Computed values

1. gaseous Re(C2H5)Cl4: r2SCAN-D4//ωB97X-V (remark: the singlet is spin-contaminated, so the true gap may be twice this; strong spin-orbit coupling is left out) E(singlet) − E(triplet) 34.6 kJ mol⁻¹